First-principles data

LaAuOSe (space group Cmme) was studied in DFT-r2SCAN, where its average vibrational frequency of the lanthanum atoms equals 128 cm-1, its average vibrational frequency of the gold atoms equals 77 cm-1, its average vibrational frequency of the oxygen atoms equals 352 cm-1 and its average vibrational frequency of the selenium atoms equals 142 cm-1.
Within r2SCAN+rVV10, VSe4 (space group C2/c) is found to have an average vibrational frequency of the vanadium atoms of 262 cm-1 and an average vibrational frequency of the selenium atoms of 148 cm-1.
AuSeO3 (space group P-1) was studied in r2SCAN+rVV10, where its average vibrational frequency of the gold atoms equals 117 cm-1, its average vibrational frequency of the selenium atoms equals 252 cm-1 and its average vibrational frequency of the oxygen atoms equals 460 cm-1.
Ni2Co3O8 (space group P-1) was studied in r2SCAN+U, where its average vibrational frequency of the nickel atoms equals 245 cm-1, its average vibrational frequency of the cobalt atoms equals 348 cm-1 and its average vibrational frequency of the oxygen atoms equals 508 cm-1.
Within DFT-r2SCAN, MgP2 (space group P43212) is found to have an average vibrational frequency of the magnesium atoms of 241 cm-1 and an average vibrational frequency of the phosphorus atoms of 288 cm-1.
Within r2SCAN+rVV10, K3BS3 (space group P21/c) is found to have an average vibrational frequency of the potassium atoms of 113 cm-1, an average vibrational frequency of the boron atoms of 620 cm-1 and an average vibrational frequency of the sulfur atoms of 214 cm-1.
monazite-type CaSO4 was studied in DFT-r2SCAN, where its average vibrational frequency of the calcium atoms equals 189 cm-1, its average vibrational frequency of the sulfur atoms equals 691 cm-1 and its average vibrational frequency of the oxygen atoms equals 513 cm-1.
Ba5P2O2 (space group Fmmm) was studied in r2SCAN+rVV10, where its average vibrational frequency of the barium atoms equals 84 cm-1, its average vibrational frequency of the phosphorus atoms equals 171 cm-1 and its average vibrational frequency of the oxygen atoms equals 263 cm-1.
Within r2SCAN+rVV10, CrTeS (space group P3m1) is found to have an average vibrational frequency of the chromium atoms of 202 cm-1, an average vibrational frequency of the tellurium atoms of 93 cm-1 and an average vibrational frequency of the sulfur atoms of 253 cm-1.
RbCuHfSe2S (space group Cmcm) was studied in DFT-r2SCAN, where its average vibrational frequency of the rubidium atoms equals 76 cm-1, its average vibrational frequency of the copper atoms equals 124 cm-1, its average vibrational frequency of the hafnium atoms equals 99 cm-1, its average vibrational frequency of the selenium atoms equals 150 cm-1 and its average vibrational frequency of the sulfur atoms equals 251 cm-1.
Within DFT-r2SCAN, B3AsO6 (space group C2) is found to have an average vibrational frequency of the boron atoms of 889 cm-1, an average vibrational frequency of the arsenic atoms of 216 cm-1 and an average vibrational frequency of the oxygen atoms of 558 cm-1.
Sr2NiN2 (space group I4/mmm) was studied in DFT-r2SCAN, where its average vibrational frequency of the strontium atoms equals 133 cm-1, its average vibrational frequency of the nickel atoms equals 214 cm-1 and its average vibrational frequency of the nitrogen atoms equals 412 cm-1.
K2Ca3Si3O10 (space group C2/c) was studied in DFT-r2SCAN, where its average vibrational frequency of the potassium atoms equals 156 cm-1, its average vibrational frequency of the calcium atoms equals 212 cm-1, its average vibrational frequency of the silicon atoms equals 591 cm-1 and its average vibrational frequency of the oxygen atoms equals 461 cm-1.
Within r2SCAN+U, dwornikite (NiSO4·H2O) is found to have an average vibrational frequency of the nickel atoms of 217 cm-1, an average vibrational frequency of the hydrogen atoms of 1701 cm-1, an average vibrational frequency of the sulfur atoms of 690 cm-1 and an average vibrational frequency of the oxygen atoms of 515 cm-1.
BaCaCo2F8 (space group P-1) was studied in r2SCAN+U, where its average vibrational frequency of the barium atoms equals 103 cm-1, its average vibrational frequency of the calcium atoms equals 219 cm-1, its average vibrational frequency of the cobalt atoms equals 202 cm-1 and its average vibrational frequency of the fluorine atoms equals 265 cm-1.
NiV2O6 (space group P-1) was studied in r2SCAN+U, where its average vibrational frequency of the nickel atoms equals 222 cm-1, its average vibrational frequency of the vanadium atoms equals 376 cm-1 and its average vibrational frequency of the oxygen atoms equals 457 cm-1.
Nb10Ga6C (space group P-31m) was studied in DFT-r2SCAN, where its average vibrational frequency of the niobium atoms equals 180 cm-1, its average vibrational frequency of the gallium atoms equals 193 cm-1 and its average vibrational frequency of the carbon atoms equals 513 cm-1.
Pd(AsF6)2 (space group P-1) was studied in r2SCAN+rVV10, where its average vibrational frequency of the palladium atoms equals 184 cm-1, its average vibrational frequency of the arsenic atoms equals 337 cm-1 and its average vibrational frequency of the fluorine atoms equals 359 cm-1.
melilite-type Sm2Be2GeO7 was studied in DFT-r2SCAN, where its average vibrational frequency of the samarium atoms equals 141 cm-1, its average vibrational frequency of the beryllium atoms equals 676 cm-1, its average vibrational frequency of the germanium atoms equals 312 cm-1 and its average vibrational frequency of the oxygen atoms equals 473 cm-1.
Within r2SCAN+rVV10, PtS2 (space group P63mc) is found to have an average vibrational frequency of the platinum atoms of 156 cm-1 and an average vibrational frequency of the sulfur atoms of 302 cm-1.
Within DFT-r2SCAN, Bi2Cu5B4O14 (space group P-1) is found to have an average vibrational frequency of the bismuth atoms of 107 cm-1, an average vibrational frequency of the copper atoms of 212 cm-1, an average vibrational frequency of the boron atoms of 891 cm-1 and an average vibrational frequency of the oxygen atoms of 489 cm-1.
Mn3Cr4CmO12 (space group Im-3) was studied in r2SCAN+U, where its average vibrational frequency of the manganese atoms equals 261 cm-1, its average vibrational frequency of the chromium atoms equals 329 cm-1, its average phonon frequency of Cm equals 86 cm-1 and its average vibrational frequency of the oxygen atoms equals 461 cm-1.
KNaGdNbO5 (space group P4/nmm) was studied in DFT-r2SCAN, where its average vibrational frequency of the potassium atoms equals 109 cm-1, its average vibrational frequency of the sodium atoms equals 242 cm-1, its average vibrational frequency of the gadolinium atoms equals 122 cm-1, its average vibrational frequency of the niobium atoms equals 277 cm-1 and its average vibrational frequency of the oxygen atoms equals 408 cm-1.
pyrochlore Y2Ge2O7 was studied in DFT-r2SCAN, where its average vibrational frequency of the yttrium atoms equals 188 cm-1, its average vibrational frequency of the germanium atoms equals 278 cm-1 and its average vibrational frequency of the oxygen atoms equals 476 cm-1.
monoclinic Pt3Si was studied in DFT-r2SCAN, where its average vibrational frequency of the platinum atoms equals 113 cm-1 and its average vibrational frequency of the silicon atoms equals 307 cm-1.
Within DFT-r2SCAN, EuHCl (space group P4/nmm) is found to have an average vibrational frequency of the europium atoms of 91 cm-1, an average vibrational frequency of the hydrogen atoms of 889 cm-1 and an average vibrational frequency of the chlorine atoms of 158 cm-1.
MnTaWO6 (space group P42nm) was studied in r2SCAN+U, where its average vibrational frequency of the manganese atoms equals 194 cm-1, its average vibrational frequency of the tantalum atoms equals 166 cm-1, its average vibrational frequency of the tungsten atoms equals 180 cm-1 and its average vibrational frequency of the oxygen atoms equals 448 cm-1.
B2 BaSe was studied in r2SCAN+rVV10, where its average vibrational frequency of the barium atoms equals 73 cm-1 and its average vibrational frequency of the selenium atoms equals 109 cm-1.
Within r2SCAN+rVV10, InSnSbSe (space group R3m) is found to have an average vibrational frequency of the indium atoms of 103 cm-1, an average vibrational frequency of the tin atoms of 98 cm-1, an average vibrational frequency of the antimony atoms of 113 cm-1 and an average vibrational frequency of the selenium atoms of 114 cm-1.
Within DFT-r2SCAN, Th2N2Te (space group I4/mmm) is found to have an average vibrational frequency of the thorium atoms of 121 cm-1, an average vibrational frequency of the nitrogen atoms of 465 cm-1 and an average vibrational frequency of the tellurium atoms of 81 cm-1.
Within r2SCAN+U, Ca2AlCrO5 (space group Ima2) is found to have an average vibrational frequency of the calcium atoms of 221 cm-1, an average vibrational frequency of the aluminum atoms of 481 cm-1, an average vibrational frequency of the chromium atoms of 325 cm-1 and an average vibrational frequency of the oxygen atoms of 440 cm-1.
Within DFT-r2SCAN, Y2CoGa8 (space group P4/mmm) is found to have an average vibrational frequency of the yttrium atoms of 168 cm-1, an average vibrational frequency of the cobalt atoms of 203 cm-1 and an average vibrational frequency of the gallium atoms of 134 cm-1.